Calculated properties

- Al-doped ZnTe (F-43m, 5.6×10²⁰ cm⁻³, 3.12% of Zn sites substituted), periodic dopant array, charge state q = 0, cell fixed to the undoped r2SCAN+rVV10 lattice, no SOC: TASK on r²SCAN geometries (remark: not checked against measurements; the sampled k-points may miss some valleys) ε_F − ε_c for the undoped host with a jellium background at matched electron concentration 0.476 eV
- Ga-doped MgZnO2 (Pmc2₁), 6.25% Ga_Zn, 1.3×10²¹ cm⁻³, ordered alloy, periodic dopants in charge state q = 0, undoped lattice parameters from r2SCAN, w/o SOC: LAK on r²SCAN geometries (remark: not checked against measurements) rigid-band Fermi level above the CBM of the pristine host at the same electron density 1.084 eV, g(E_F) of the undoped host in the rigid-band model at equal electron concentration 2.3e+21 per eV per cm³
- InN (P63mc) with Sn on 2.78% of the In sites (8.9×10²⁰ cm⁻³), periodic array of neutral dopants, at the undoped r2SCAN lattice, no spin-orbit coupling: HSE06 on r²SCAN geometries (remark: not checked against measurements) ε_F − ε_c for the undoped host with a jellium background at matched electron concentration 1.596 eV
- Zr-doped InGaZnO4 (R3m, 4% of In sites, 4.9×10²⁰ cm⁻³), crystal with separate Ga and Zn layers, neutral dopants in a periodic supercell, undoped r2SCAN lattice parameters, without SOC: TASK on r²SCAN geometries (remark: not checked against measurements) ε_F − ε_c for the undoped host with a jellium background at matched electron concentration 0.718 eV
- In-doped MgZnO2 (Pmc2₁), 12.5% In_Mg, 2.6×10²¹ cm⁻³, ordered alloy, periodic dopants in charge state q = 0, undoped lattice parameters from r2SCAN, w/o SOC: r²SCAN (remark: not checked against measurements; the Fermi level is uncertain) ε_F − ε_c 1.401 eV
- Si-doped InGaZnO4 (R3m, 4% of Zn sites, 4.9×10²⁰ cm⁻³), Ga and Zn ordered into separate layers, periodic C_1h impurity centers in the neutral charge state, lattice vectors from r2SCAN before doping, SOC off: TASK on r²SCAN geometries (remark: not checked against measurements) ε_F − ε_c for the undoped host with a jellium background at matched electron concentration 1.061 eV
- Ge-doped InSb (F-43m, 4.5×10²⁰ cm⁻³, 3.12% of In sites substituted), periodic dopant array, charge state q = 0, cell fixed to the undoped r2SCAN+rVV10 lattice, no SOC: TASK on r²SCAN geometries (remark: not checked against measurements) rigid-band Fermi level above the CBM of the pristine host at the same electron density 0.994 eV, g(E_F) of the undoped host in the rigid-band model at equal electron concentration 2.8e+21 per eV per cm³
- F-doped MgZnO2 (Pmc2₁), 3.12% F_O, 1.3×10²¹ cm⁻³, ordered alloy, periodic array of neutral dopants, site beside 2 Mg and 2 Zn, at the undoped r2SCAN lattice, site symmetry m, no spin-orbit coupling: TASK on r²SCAN geometries (remark: not checked against measurements; another form is close in energy, and other methods may prefer it) ε_F − ε_c for the undoped host with a jellium background at matched electron concentration 1.032 eV